Calculated properties

With rev-vdW-DF2, we obtain for Ag2GeS3 in Cc, no. 9 (remark: doubtful: it includes the strain energy of another functional's geometry) a formation energy of -0.3 eV/atom. Measurements on Ag2GeS3 (Cmc21) find a formation enthalpy of -198 kJ/mol (298 K, EMF).
With r2SCAN, we obtain for Li4Ga4S4Te3Se in P1, no. 1 a formation energy of -1.0 eV/atom.
Calculations on SrZn2F6 in C2/m, no. 12 with PET-MAD-S 1.6 (machine-learned potential) yield a formation energy of -3.1 eV/atom.
Calculations on Sr2MgAg in P4/mmm with mBEEF (remark: doubtful: it includes the strain energy of another functional's geometry) yield a formation energy of -0.2 eV/atom.
With r2SCAN, we obtain for Ni5Pd3Cu4Sn4 in Pmmm, no. 47 a formation energy of -0.1 eV/atom.
Calculations on Mg2Cd2ZnS5 in Cm with r2SCAN yield a formation energy of -1.2 eV/atom.
With HSE06, we obtain for Ba3Sr3Ir3AlGa2 in Cm, no. 8 a formation energy of -0.5 eV/atom.
Calculations on HfZr3Ru4Co16 in P-43m with r2SCAN yield a formation energy of -0.2 eV/atom.
Calculations on InGaTe3 in P21/c, no. 14 with LDA (remark: doubtful: it includes the strain energy of another functional's geometry) yield a formation energy of -0.2 eV/atom.
Calculations on MnAs2F12 in P-1, no. 2 with rVV10 yield a formation energy of -2.2 eV/atom.
Calculations on Li9SbAs2 in Immm, no. 71 with RPA@r2SCAN yield a formation energy of -0.8 eV/atom.
Calculations on a sheet of InGa3TeSe3 in Cm (1 layer) with r2SCAN+D4 yield a formation energy of -0.5 eV/atom.